[r2SCAN] Ge (germanium) (Fd-3m, no. 227), substitutional Te on the Ge site at a perfect screw dislocation, Burgers vector 1/2⟨110⟩, line along ⟨110⟩, core structure: glide set, reconstructed with a double period, one defect per 16.1 Å of line (remark: this method missed its lab check in Si; the clean core has a lower form, which was corrected for): dislocation binding energy of the defect with charge +1, positive if attractive = 1.07 eV
[B3LYP-D4/C-PCM] the first transition state in the aqueous oxidation of the Si-H bond of SiH(OH)2-H by peracetic acid, 3 further explicit waters, etchant at 1 mol/L, multistep oxidation; at this point: Si-O forms and 3 H transfers: Si–H(leaving group) distance = 1.483 Å, imaginary frequency magnitude = 591 1/cm, bond-forming Si–O distance = 1.936 Å, entering group–reaction centre–leaving group angle = 86 °
[rev-vdW-DF2] pristine α-Al2O3(1-102), ordered monolayer of the alcohol C8H18O (R-OH → RO* + H*, R = octyl, H* on a surface anion), 4.11 molecules/nm², 1 per cell: gauche defect count of the molecular tails = 0 per cell, average number of bonds to the surface = 1 per molecule, distance from the adsorbed molecule's O to the surface Al it is bonded to = 1.83 Å
[r2SCAN+rVV10] bare molybdenum (110) substrate, band of the wag of CH2 bonded to C and three Mo (one mode per cell) at the reacting site before the step Et* + H* → C2H6 (earlier: C2H6 dissociates at a bond to H), cell covering 1.1 square nanometres (remark: such values missed their lab check in r2SCAN+rVV10): harm. freq. = 1197 1/cm, harmonic wavenumber after deuteration (H → D) = 942 1/cm